Computed values

[HSE] TiCu8 (I4/mmm) (remark: doubtful: it includes the strain energy of another functional's geometry): formation energy = 0.1 eV per atom